First-principles data

## monoclinic KH$_2$PO$_3$Te (Cm)
PBE0@PBE results
calculated minimum direct band gap: 4.913 eV

## antiperovskite Sr$_3$SnO
HSE12s results
remark: doubtful: the gap is so narrow that the bands may be crossed or inverted
calculated minimum direct band gap: 0.131 eV

## Sn2ZnCdTe4 (P3m1), +2% biaxial strain in the (0001) plane, other dimensions held
rev-vdW-DF2 results
calculated minimum direct band gap: 0.503 eV

## trigonal Na$_2$BeGeP$_2$ (P3m1)
r2SCAN0 results
calculated minimum direct band gap: 3.301 eV
median of the energy distribution of optical transitions: 5.597 eV

## monoclinic C$_7$H$_6$N$_2$ (P2$_1$), 0.5 GPa
sX-LDA results
calculated minimum direct band gap: 4.070 eV

## GeS2 (P42/nmc), at 1 GPa
r2SCAN+D3(BJ) results
calculated minimum direct band gap: 1.776 eV

## orthorhombic CdGeMg$_2$O$_4$ (Pmm2)
HSE06 results
calculated minimum direct band gap: 1.967 eV
median of the energy distribution of optical transitions: 5.861 eV

## monoclinic ordered Cs$_2$Cd$_{0.5}$Zn$_{0.5}$Ge (C2/m), under biaxial strain of +3% in the (001) plane
r2SCANh results
calculated minimum direct band gap: 0.933 eV

## rhombohedral In$_2$Al$_5$As$_6$Sb (R3m), +0.75% uniaxial strain parallel to [1$\bar{1}$00]
r²SCAN results
remark: doubtful: the gap is so narrow that the bands may be crossed or inverted
calculated minimum direct band gap: 0.095 eV

## monoclinic C$_4$H$_4$FN$_3$O (P2$_1$/c), 4 GPa
rVV10 results
calculated minimum direct band gap: 3.033 eV

## rhombohedral Te$_2$Se (R3m), (0001) in-plane biaxial strain of +2.4%, no out-of-plane cell relaxation
rMGGAC results
calculated minimum direct band gap: 1.160 eV

## rhombohedral ordered Ge$_{1.5}$Si$_{1.5}$N$_4$ (R3)
GW (G₀W₀@r2SCAN) results
calculated minimum direct band gap: 5.112 eV